Formula  Symmetry  Case  Method  Volume [Å³ per atom]
Hf6Zn4InPb  I4/mmm  +1% biaxial strain in the (001) plane  r2SCAN  19.4